Computed values

[r²SCAN + harmonic transition-state theory] silicon dangling bond with two Si neighbors and one O neighbor, near the interface between Si(001) and HfO2, 0.4 Å into the Si from interface 1, the upper (001) face of Si against HfO2, total charge 0, reaction: Si-H → H in one of that atom's back bonds (remark: one path at one site in one model; only H's modes are counted; no tunnelling; the same calculation in HSE06 missed its lab check): forward-rate isotope ratio, H over D, at T = 125 °C = 1.9, forward-rate isotope ratio, H over D, at T = 400 °C = 1.6
[r²SCAN+rVV10 + harmonic transition-state theory] O dangling bond (one Si back-bond) near the a-SiO2/1L-MoS2 interface, 1.6 Å into the amorphous SiO2 from interface 1, total charge 0, reaction: O-H + H′2 → O-H′ + HH′ (remark: one path at one site in one model; only H's modes are counted; no tunnelling; the same calculation in HSE06 missed its lab check): forward-rate isotope ratio, H over D, at T = 125 °C = 3.0, forward-rate isotope ratio, H over D, at T = 400 °C = 2.7, kr,H/kr,D at 125 °C = 3.0, kr,H/kr,D at 400 °C = 2.7
[r²SCAN + harmonic transition-state theory] a C dangling bond (backed by three Si) near the interface of SiO2 on the polar faces of 4H-SiC (model 3), 0.8 Å into the 4H-SiC from interface 2, the C face, (000-1), of 4H-SiC against SiO2, total charge 0, reaction: C• + H2 → C-H + H (remark: one path at one site in one model; only H's modes are counted; no tunnelling; the same calculation in HSE06 missed its lab check): forward-rate isotope ratio, H over D, at T = 125 °C = 4.3, kr,H/kr,D at 125 °C = 2.7
[r²SCAN + harmonic transition-state theory] threefold-coordinated As with a dangling bond (bonded to three Ga) near the HfO2/GaAs(110) interface, 1.3 Å into the GaAs from interface 1, the upper (110) face of GaAs against HfO2, total charge +1, reaction: As-H + H in a bond of the channel → bare As + H2 (remark: one path at one site in one model; the bonds that change differ from those named; only H's modes are counted; no tunnelling; not checked against measurements): forward-rate isotope ratio, H over D, at T = 125 °C = 3.4, forward-rate isotope ratio, H over D, at T = 400 °C = 2.2
[r²SCAN + harmonic transition-state theory] regular germanium-germanium bond near the interface of GeO2 with (001) germanium (structural model 2), 0.0 Å into the Ge from interface 1, total charge 0, reaction: Ge-Ge + H2 → Ge-H + H-Ge (remark: one path at one site in one model; only H's modes are counted; no tunnelling; not checked against measurements): forward-rate isotope ratio, H over D, at T = 125 °C = 2.8, forward-rate isotope ratio, H over D, at T = 400 °C = 2.3, kr,H/kr,D at 125 °C = 2.2, kr,H/kr,D at 400 °C = 1.7
[r²SCAN + harmonic transition-state theory] an O vacancy near the interface of SiO2 on Si0.5Ge0.5(001) strained to Si, 0.1 Å into the amorphous SiO2 from interface 1, total charge +1, reaction: among the atoms of Si-H-Si, a step that breaks Si-H and forms Si-Si and O-H (remark: one path at one site in one model; a more direct path may be much lower; more than one step, with one saddle converged; only H's modes are counted; no tunnelling; not checked against measurements): forward-rate isotope ratio, H over D, at T = 125 °C = 2.4, forward-rate isotope ratio, H over D, at T = 400 °C = 1.8, kr,H/kr,D at 125 °C = 4.9, kr,H/kr,D at 400 °C = 2.6
[r²SCAN + harmonic transition-state theory] Ge_2Si≡Ge• centre near the interface of SiO2 on relaxed Si0.25Ge0.75(001), 0.5 Å into the Si0.25Ge0.75 from interface 2, total charge 0, reaction: Ge-H → H in one of that atom's back bonds (remark: one path at one site in one model; only H's modes are counted; no tunnelling; the same calculation in HSE06 missed its lab check): forward-rate isotope ratio, H over D, at T = 125 °C = 1.8, forward-rate isotope ratio, H over D, at T = 400 °C = 1.6
[r²SCAN + harmonic transition-state theory] germanium dangling bond with two Ge neighbors and one O neighbor, near the interface between Ge(001) and Al2O3, 0.9 Å into the Ge from interface 1, the upper (001) face of Ge against Al2O3, total charge 0, reaction: Ge-H → bare Ge + H in a nearby bond (remark: one path at one site in one model; the bonds that change differ from those named; only H's modes are counted; no tunnelling; not checked against measurements): forward-rate isotope ratio, H over D, at T = 125 °C = 1.9, forward-rate isotope ratio, H over D, at T = 400 °C = 1.6, kr,H/kr,D at 125 °C = 1.7, kr,H/kr,D at 400 °C = 1.6